Computed values

compound & space group & functional & nearest neighbours (Sn–Te) [Å] & nearest neighbours (Cs–Te) [Å] \\
\hline
Cs2SnTe3 & P-1 & r²SCAN+rVV10 & 2.69 & 3.78 \\